r2SCAN+D3(BJ) run on MgAl2O4 spinel (Fd-3m) finished: energy of formation = -3.30 eV/atom; vs experimental value: formation enthalpy -548.76 kcal/mol (298 K)